Calculations on the (0001) surface plane of Tb₂Au₂Zn₁₅ intermetallic [#166] with the study of adsorption in BEEF-vdW (on RPBE's structures) yield a spread of the adsorption energy of OH over BEEF-vdW's ensemble of 0.30 eV, a spread of the adsorption energy of Cl over BEEF-vdW's ensemble of 0.23 eV and a spread of the adsorption energy of Cl less that of OH over BEEF-vdW's ensemble of 0.12 eV. With the study of adsorption in BEEF-vdW (on RPBE's structures), we obtain for the (110) surface plane of SrCu₃Ga₂ intermetallic [#63] a spread of the adsorption energy of OH over BEEF-vdW's ensemble of 0.30 eV, a spread of the adsorption energy of Cl over BEEF-vdW's ensemble of 0.23 eV and a spread of the adsorption energy of Cl less that of OH over BEEF-vdW's ensemble of 0.11 eV. Calculations on the (101̄0) surface plane of copper iridium oxide CuIr₂O₆ [#150] with the study of adsorption in BEEF-vdW (on RPBE's structures) yield a spread of the adsorption energy of OH over BEEF-vdW's ensemble of 0.18 eV, a spread of the adsorption energy of OOH over BEEF-vdW's ensemble of 0.33 eV and a spread of the adsorption energy of OH less that of OOH over BEEF-vdW's ensemble of 0.17 eV. With the study of adsorption in BEEF-vdW (on RPBE's structures), we obtain for the (132) surface plane of Ca₂AuZn₅ intermetallic [#63] a spread of the adsorption energy of OH over BEEF-vdW's ensemble of 0.32 eV, a spread of the adsorption energy of Cl over BEEF-vdW's ensemble of 0.24 eV and a spread of the adsorption energy of Cl less that of OH over BEEF-vdW's ensemble of 0.13 eV. With the study of adsorption in BEEF-vdW (on RPBE's structures), we obtain for the (221) surface plane of Li₃Pd₅ intermetallic [#65] (slab: large) a spread of the adsorption energy of OH over BEEF-vdW's ensemble of 0.28 eV. Calculations on the (110) surface plane of L21 LuCu₂In with the study of adsorption in BEEF-vdW (on RPBE's structures) yield a spread of the adsorption energy of OH over BEEF-vdW's ensemble of 0.28 eV, a spread of the adsorption energy of Cl over BEEF-vdW's ensemble of 0.16 eV and a spread of the adsorption energy of Cl less that of OH over BEEF-vdW's ensemble of 0.17 eV. Calculations on the (001) surface plane of titanium niobium chromium antimonide Ti₈Nb₂CrSb₅ [#97] (slab: large) with the study of adsorption in BEEF-vdW (on RPBE's structures) yield a spread of the adsorption energy of OH over BEEF-vdW's ensemble of 0.19 eV.